Computed values

* KAuI3 (space group C2/m): DFT-PBE ρ 4.78 g/cc, decomposition energy (negative if stable) -7 meV per atom, atomisation energy per atom 2.24 eV per atom